DFT results

gas-phase protolysis Ti(CH3)(NH2)Cp2 + NH3 → Ti(NH2)2Cp2 + CH4 / r²SCAN-D4//ωB97X-D3(BJ) (remark: the same calculation in ωB97M-V missed its lab check on transition metals' reaction enthalpies) / reaction enthalpy ΔH_r (298 K): -64.9 kJ mol⁻¹
the gas-phase ligand exchange Ir(acac)(cod) + SiH(CH3)3 → IrH(cod) + Si(CH3)3(OC(CH3)(CHC(CH3)(O))), acac: acetylacetonate, cod: 1,5-cyclooctadiene / r²SCAN-D4//ωB97X-D3(BJ) (remark: not checked against measurements) / reaction enthalpy ΔH_r (298 K): 150.3 kJ mol⁻¹
formation of Ru(N(CH3)2)Cl(CO)3 and SiH3Cl from RuCl2(CO)3 and SiH3N(CH3)2 by gas-phase ligand exchange / PW6B95-D3(BJ)//ωB97X-D3(BJ) (remark: not checked against measurements) / reaction enthalpy ΔH_r (298 K): -2.0 kJ mol⁻¹
TaH3F2 + BH3 → TaH4F + BH2F (gas-phase ligand exchange) / ωB97M-V//ωB97X-D3(BJ) (remark: not checked against measurements) / reaction enthalpy ΔH_r (298 K): 80.7 kJ mol⁻¹ / reaction free energy ΔG at 100 °C and 1 bar: 70.1 kJ mol⁻¹ / reaction free energy ΔG at 200 °C and 1 bar: 67.3 kJ mol⁻¹ / reaction free energy ΔG at 300 °C and 1 bar: 64.6 kJ mol⁻¹ / reaction free energy ΔG at 400 °C and 1 bar: 61.8 kJ mol⁻¹